Formula	Symmetry	System	Theory	Remark	Result
HfO2	Pca21	Zr on Hf's site, in its lowest form at each charge	DFT (r2SCAN)	the supercell may bias an open shell's anisotropy; not checked against measurements	lowest principal value of the defect elastic dipole, q = -1, Fermi energy at the valence-band maximum (expansion positive) 1.8 eV; intermediate principal component of the defect elastic dipole in charge state -1, Fermi energy at the valence-band maximum, positive for a defect that expands the host 5.7 eV; P_max(q = -1, EF = E_VBM), largest eigenvalue of the elastic dipole tensor (positive = expansion) 8.2 eV
4H-SiC	P63mc	interstitial molybdenum atom, energetically preferred configuration in each charge state	hybrid DFT (HSE06)	not checked against measurements	minimum principal component of the elastic dipole tensor for q = 0 (positive = expansive) 7.4 eV; middle principal value of the elastic dipole tensor Pij at q = 0 (positive = expands the crystal) 26.6 eV; highest principal component of the elastic dipole tensor, P_max (charge state 0, positive for expansion of the host) 26.6 eV